Simulation summary

With HSE12, we obtain for the (010) surface of Cd3S2Se (space group Fdd2) (12.5 Å film) an electron affinity of 4.07 eV.
With PBEsol+D3(BJ), we obtain for the (11-20) SrSbAsO<sub>6</sub> surface (space group P312) (10.2 Å thick) an electron affinity of 4.61 eV.
Calculations on a sheet of Hf<sub>2</sub>S<sub>3</sub>Te with DFT (r2SCAN) yield an electron affinity of 4.92 eV.
Calculations on the (110) cadmium(II) telluride surface (space group Pbca) (9.0 Å thick) with hybrid DFT (HSE06) yield an electron affinity of 4.03 eV. Experiment gives CdTe (zinc blende, F-43m) an electron affinity of 4.3 eV.
With N12, we obtain for the (110) CsRbAu<sub>2</sub> surface (space group Amm2) (12.1 Å thick) an electron affinity of 1.92 eV.
Calculations on the (001) MgPb<sub>2</sub>S<sub>3</sub> surface (space group Immm) (12.2 Å thick) with r2SCAN+rVV10 yield an electron affinity of 3.31 eV.
Calculations on the (11-20) CaMg<sub>2</sub>AsSb surface (space group P3m1) (13.5 Å thick) with DFT-PBEsol yield an electron affinity of 3.28 eV.
With hybrid DFT (HSE06), we obtain for a (110) film of K<sub>2</sub>Li<sub>2</sub>SnTe<sub>4</sub> (around 9 Å in thickness, indices relative to the ordered structure's axes) an electron affinity of 3.85 eV.
With DFT (r2SCAN), we obtain for the (001) rubidium trichlorostannate surface (space group P2<sub>1</sub>/m) (7.8 Å thick) an electron affinity of 1.59 eV.
Calculations on the (11-20) Pb<sub>3</sub>CdTe<sub>4</sub> surface (space group R-3m) (6.7 Å thick) with DFT (r2SCAN) yield an electron affinity of 4.25 eV.
Calculations on the (11-20) surface of YH2Cl (space group P6/mmm) (3.8 Å film) with DFT-PBEsol yield an electron affinity of 3.33 eV.
Calculations on the (010) MgHg<sub>4</sub>SeTe<sub>4</sub> surface (space group Imm2) (4.6 Å thick) with DFT (r2SCAN) yield an electron affinity of 4.01 eV.
With DFT (r2SCAN), we obtain for the (010) Cs<sub>2</sub>PbZn<sub>2</sub>S<sub>4</sub> surface (space group C2/m) (6.1 Å thick) an electron affinity of 1.09 eV.
Calculations on a 2D slab of monoclinic ReMo3TaS10 (space group #8) (1 ML) with r2SCAN+D3(BJ) yield an electron affinity of 4.78 eV.
Calculations on the (111) antifluorite dimagnesium silicide surface (14.6 Å thick) with DFT (r2SCAN) yield an electron affinity of 2.64 eV.
Calculations on the (010) CuGa<sub>2</sub>AsSe<sub>2</sub> surface (space group Cmc2<sub>1</sub>) (3.4 Å thick) with PBEsol+D3 yield an electron affinity of 3.73 eV.
Calculations on the (11-20) Al<sub>2</sub>PAs surface (space group R-3m) (3.6 Å thick) with r2SCAN+D4 yield an electron affinity of 4.27 eV.
Calculations on the (100) surface of HgZnTe2 (space group Pmn21) (4.4 Å film) with mBEEF yield an electron affinity of 3.71 eV.
With optB88-vdW, we obtain for the (001) Sr<sub>2</sub>SnS<sub>3</sub> surface (space group C2/c) (4.0 Å thick) an electron affinity of 3.02 eV.
With DFT (LDA), we obtain for a (100) film of HgTlCl (slab thickness of about 9 Å, indexed in the ordered cell, Cl atoms nearest the surface replaced with I) an electron affinity of 4.37 eV.
With PBEsol+U, we obtain for a sheet of VNICl<sub>3</sub> an electron affinity of 4.97 eV.
Calculations on the (100) surface of Ba3GeO (space group Pnma) (7.5 Å film) with DFT (r2SCAN) yield an electron affinity of 1.54 eV.
Calculations on the (100) HfTi<sub>2</sub>SiO<sub>8</sub> surface (space group Cmm2) (9.6 Å thick) with DFT (LDA) yield an electron affinity of 6.34 eV.
Calculations on the (11-20) Na<sub>2</sub>ZrTeO<sub>6</sub> surface (space group R-3) (8.3 Å thick) with sX-LDA yield an electron affinity of 4.33 eV.
With DFT (r2SCAN), we obtain for the (010) wolframite-type nickel tungsten oxide surface (16.9 Å thick) (remark: not the ground state) an electron affinity of 6.09 eV.
With hybrid DFT (HSE06), we obtain for a (001) film of Ca<sub>2</sub>CdO<sub>3</sub> (film thickness ~10 Å, {110}-oriented with respect to the parent cubic axes, Sr in place of the outermost Ca) an electron affinity of 1.11 eV.
With hybrid DFT (HSE06), we obtain for the (11-20) La<sub>2</sub>NiTiO<sub>6</sub> surface (space group R-3) (8.3 Å thick) (remark: not the ground state) an electron affinity of 2.52 eV.
Calculations on the (100) surface of Be2HgZn3S6 (space group C2) (5.6 Å film) with sX-LDA yield an electron affinity of 3.86 eV.
With DFT (r2SCAN), we obtain for the (100) tetragonal zircon bismuth vanadium tetraoxide surface (space group I4<sub>1</sub>/amd) (3.7 Å thick) an electron affinity of 4.04 eV.
With hybrid DFT (HSE06), we obtain for the (110) dipotassium hexabromoosmate surface (space group C2/m) (11.7 Å thick) an electron affinity of 4.80 eV.
Calculations on the (100) lanthanum orthovanadate surface (space group P4/nbm) (5.7 Å thick) with HISS yield an electron affinity of 3.09 eV.
Calculations on the (110) Hg<sub>2</sub>As<sub>3</sub>Br surface (space group C2/c) (12.1 Å thick) with r2SCAN+D3(BJ) yield an electron affinity of 4.54 eV.